* BaPbTi2O6 (I4mm), neutral Ti interstitial, 30-atom cell, from the pure elements: PBEsol formation energy 2.48 eV